Calculated properties

r²SCAN gives TaV3Ir2Co4 [Pmc21] (remark: doubtful: the cells may differ in a second way, such as a distortion that only some of them made, so their differences needn't come from the stated change) an E − E(Amm2 ordering) of -13.00 meV/atom.

HSE gives SrLaAgZn [Pm] (Pm order with 75% unlike pairs) (remark: doubtful: it includes the strain energy of another functional's geometry) an E − E(Amm2 ordering) of -4.966 meV/atom.